[r2SCAN+rVV10] N3NiTh2(001) [Immm, No. 71]: surface energy per unit area = 1.63 J m⁻²
[r2SCAN meta-GGA] Ni24OsSi7 [Pm-3m]: site magnetic moment (max.) = 0.84 μB, magnetisation μ_0M = 0.00 T, Fermi-level spin polarization magnitude = 0.00 %, ferromagnetic stabilization energy relative to the lowest competing magnetic order = -10 meV per magnetic atom
[HSE06 hybrid DFT] TiSi2O6 [P43212]: calculated E_gap = 6.19 eV
[r2SCAN meta-GGA] AlAu2GaO4 [P-3m1, No. 164]: D_calc = 9.95 g/cc, formation energy with respect to competing phases = 16 meV per atom, E_coh = 4.78 eV atom⁻¹
[r2SCAN meta-GGA] Cu4La3Si4(001) [Immm, No. 71]: surface energy per unit area = 0.49 J m⁻²
[r2SCAN meta-GGA] Ca3LiNiO6 [R-3c, No. 167]: cell volume per atom = 11.1 Å3/atom
[r2SCAN meta-GGA] sodium lanthanum sulfide [C2/m, No. 12]: D_calc = 3.70 g/cc, formation energy with respect to competing phases = 36 meV per atom, E_coh = 4.82 eV atom⁻¹
[r2SCAN meta-GGA] KNa2BiTe3 [P213], (110) surface: surface energy per unit area = 0.23 J m⁻²
[r2SCAN+rVV10] CdNaNi6Sr4 [P-3m1, No. 164]: E_f = -0.01 eV atom⁻¹
[r2SCAN meta-GGA] Ir2SnTeTi2 [I-42d, No. 122]: bulk modulus K = 164 GPa
[r2SCAN+rVV10] ZrSn2N4 [P4122]: magnetic moment per atom = 0.00 μ_B/atom
[r2SCAN meta-GGA] tetragonal Ba2Cu3O6Y, O self-interstitial: binding energy of an extra oxygen atom to the host lattice = 1.11 eV, change in cell volume induced by one extra oxygen atom = 0.5 Å^3, ΔM_tot of the cell on adding one O atom = 0.00 μB, unsigned volume change induced by one extra oxygen atom = 0.5 Å^3
[r2SCAN+D4] Ta2Mo3Te10 [C2/m]: magnetic moment per atom = 0.00 μ_B/atom
[r2SCAN meta-GGA] Al2MnRu [Fm-3m, No. 225]: cell volume per atom = 13.6 Å3/atom
[DFT (PBEsol)] MgN2Ti [R-3m, No. 166]: rigidity modulus = 164 GPa, Young's modulus = 392 GPa
[r2SCAN+rVV10] Ag5Bi4S5Se4(001) [I4/mmm, No. 139]: surface energy per unit area = 0.53 J m⁻²